Q: What does PBEsol give for MgCdSSe [Cm]?
A: The atomic volume is 25.3 Å³/atom.

Q: What does r2SCAN+SOC give for W2GeSi3 [Cm]?
A: The atomic volume is 13.8 Å³/atom.

Task: estimate the PBEsol result for ZnIrTaMg [F-43m].
Answer: bulk modulus B 178 GPa

Q: What does PET-OMat-S (machine-learned potential) give for BaScSe2 [R-3m]?
A: The lowest zone-centre optic mode frequency (negative when imaginary) is 96.18 cm^-1.